Task: estimate the r2SCAN meta-GGA result for a neutral missing Ta atom in Rh1 Ta1 (No. 129) (32-atom host supercell).
Answer: near-Fermi-level density of states (DOS, window half-width ≈ 0.4 eV) 0.808 states/eV per atom

Q: What does GGA-PBEsol give for LaHfRh2 (P4/mmm)?
A: The near-Fermi-level density of states (DOS, window half-width ≈ 0.2 eV) is 0.809 states/eV per atom, the mean magnitude of the group velocity on the Fermi surface is 3.280 10⁵ m/s, the G_VRH is 32.57 GPa, the modulus of elasticity (Hill average) is 90.30 GPa, the elastic constant C11 is 178.0 GPa and the elastic constant C12 is 104.1 GPa.

Q: What does HSE06 hybrid DFT give for Co1 La1 N3 (010) (No. 12) (thickness t = 6.0 Å)?
A: The calculated bandgap energy is 0.8 eV.

Q: What does r2SCAN meta-GGA give for a Pb atom occupying a Si lattice site in orthorhombic platinum silicide (6.25% Pb-doped)?
A: The near-Fermi-level density of states (DOS, window half-width ≈ 0.4 eV) is 0.249 states/eV per atom.

Q: What does MS0 give for SrCaMg2Hg4Al4 (C2/m) (remark: doubtful: it includes the strain energy of another functional's geometry)?
A: The CaMgHg2Al2–SrMgHg2Al2 mixing energy (P-3m1 endmembers as reference) is 5.518 meV/atom.

Q: What does r²SCAN+D3(BJ) give for BaNb6ZnO9 (I212121) (far pair)?
A: The near-Fermi-level density of states (DOS, window half-width ≈ 0.4 eV) is 0.330 states/eV per atom.

Q: What does GGA-PBEsol give for a neutral Mo vacancy (next to 5 Se and 1 Te) in a sheet of ZrMo2Se4Te2 (27-atom cell) (remark: doubtful)?
A: The electron work function is 4.9 eV.

Task: estimate the WC result for the (110) surface of Pb3SnSe3Te (P4mm) (15.7 Å film) (remark: doubtful: it includes the strain energy of another functional's geometry).
Answer: surface energy 0.3 J m⁻²

Q: What does GGA-PBEsol give for Ru12 W1 (001) (No. 204) (thickness t = 3.6 Å)?
A: The surface energy is 3.0 J m⁻².

Q: What does r²SCAN+rVV10 give for S2 Se6 Ta1 W3 (No. 25)?
A: The unit-cell parameter a is 3.309 Å, the lattice parameter b is 12.86 Å and the cell length c is 5.733 Å.

Q: What does WC give for Ba1 I1 Na1 O6 Sr1 (No. 216) (remark: doubtful: the cell and its end members may not have kept one structure)?
A: The NaBa2O6I–NaSr2O6I mixing energy (Fm-3m endmembers as reference) is 5.605 meV/atom.

Task: estimate the DFT-LDA result for I3 Rb1 Zn1 (001) (No. 12) (thickness t = 11.7 Å).
Answer: electron affinity χ 2.5 eV

Task: estimate the GGA-PBEsol result for PbFCl-type gadolinium oxychloride (100) (thickness t = 7.8 Å).
Answer: electron affinity χ 3.0 eV

Task: estimate the r2SCAN meta-GGA result for a (110) film of HfPtPb (about 11 Å thick, with Si for the outermost Pb).
Answer: electron work function 4.1 eV

Task: estimate the r²SCAN-L result for Fe substituting for Ga in InGaZnO4 (R3m) (1 in 7).
Answer: total magnetic moment per cell 3.002 μB and maximum site-projected spin moment 2.628 μB

Q: What does r²SCAN+rVV10 give for Ir1 Ru1 (001) (No. 51) (thickness t = 14.1 Å)?
A: The near-Fermi-level density of states (DOS, window half-width ≈ 0.2 eV) is 1.002 states/eV per atom.

Task: estimate the r2SCAN meta-GGA result for a Li atom occupying a Cu lattice site in Al1 Cu1 Pt2 (No. 47) (sublattice concentration 1/8).
Answer: ΔE_sub -0.9 eV

Task: estimate the HSE03 result for Ag1 Pd1 Zr1 (No. 194).
Answer: near-Fermi-level density of states (DOS, window half-width ≈ 0.2 eV) 0.615 states/eV per atom

Task: estimate the GGA-PBEsol result for Al2 Ga2 In1 N5 (No. 107).
Answer: calculated smallest direct gap 1.782 eV

Task: estimate the HSE06 hybrid DFT result for the (0001) surface of CsMo3S3 (P63/m) (8.8 Å film).
Answer: calculated smallest direct gap 0.223 eV

Q: What does GGA-PBEsol give for Ca1 S2 Y1 (No. 12)?
A: The elastic-constant Debye temperature T_D is 442.2 K.

Q: What does r²SCAN+rVV10 give for a Na atom occupying a Bi lattice site in skippenite (Bi2Se2Te) (sublattice concentration 1/14)?
A: The ΔE_sub is 0.1 eV.

Task: estimate the GGA-PBEsol result for a Sc atom occupying a Nb lattice site in Cu2 Nb1 Zr3 (No. 123) (sublattice concentration 1/4).
Answer: ΔE_sub 0.0 eV

Task: estimate the r2SCAN meta-GGA result for Al2 Ga2 N1 P3 (No. 160).
Answer: unit-cell parameter a 3.682 Å, cell length c 36.16 Å, D_calc 3.525 g/cm^3, average nearest-neighbour interatomic distance 2.182 Å and shortest nearest-neighbor distance 1.890 Å

Q: What does r2SCAN meta-GGA give for a neutral missing Ru atom in Al5 Ni1 Pt2 Ru2 (No. 123) (40-atom host supercell)?
A: The near-Fermi-level density of states (DOS, window half-width ≈ 0.4 eV) is 0.332 states/eV per atom.

Q: What does MS1 give for the (100) surface of LaRh2SbAs (P4/nmm) (8.8 Å film)?
A: The near-Fermi-level density of states (DOS, window half-width ≈ 0.2 eV) is 0.521 states/eV per atom.

Task: estimate the r2SCAN meta-GGA result for a Pd atom occupying an Ag lattice site (next to 9 Ag and 3 Cu) in Ag4 Co1 Cu3 (No. 156) (6.25% Pd-doped).
Answer: near-Fermi-level density of states (DOS, window half-width ≈ 0.4 eV) 0.377 states/eV per atom, spin polarization near the Fermi level -23.78 %, total magnetic moment per cell 7.565 μB and maximum site-projected spin moment 2.007 μB

Q: What does DFT-LDA give for Cu2 Ge1 S2 Te2 Zn1 (No. 42)?
A: The near-Fermi-level density of states (DOS, window half-width ≈ 0.4 eV) is 0.174 states/eV per atom.

Task: estimate the SG4 result for Ag2 La2 Sn3 (No. 11).
Answer: near-Fermi-level density of states (DOS, window half-width ≈ 0.4 eV) 0.340 states/eV per atom

Task: estimate the r2SCAN meta-GGA result for K substituting for Rb in RbGaCr2O8 (C2/m) (1 in 4).
Answer: unit-cell parameter a 8.577 Å, lattice parameter b 5.442 Å, cell length c 7.952 Å, average of the 10 shortest interatomic distances from the doping site 3.040 Å and ΔV_atom/V_atom -1.150 %

Q: What does HSE06+D3 give for a Pb atom occupying a Sn lattice site (site 4 of 4) in Pt1 S9 Se1 Sn4 (No. 8) (25% Pb-doped)?
A: The calculated widest band gap in the vicinity of the Fermi level is 1.299 eV and the calculated HOMO-LUMO gap is 1.299 eV.

Task: estimate the r2SCAN meta-GGA result for Pd5 S2 (No. 2).
Answer: unit-cell parameter a 5.488 Å, lattice parameter b 5.828 Å and cell length c 7.352 Å